First-principles data

Ti-doped polar orthorhombic ZrO$_{2}$ (Pca2₁) with Ti on 12.5% of cation sites, stress-free boundary conditions, one quasirandom Zr$_{28}$Ti$_{4}$O$_{64}$ simulation cell, whole-cell polarization switching that swaps polar and spacer layers / r²SCAN+rVV10 (remark: this method missed its lab check; another path to the same state is lower; real films switch at far lower fields) / intrinsic coercive field from the maximum slope of the switching path, forward 9.1 MV/cm / intrinsic coercive field from the maximum slope of the switching path, backward 10.8 MV/cm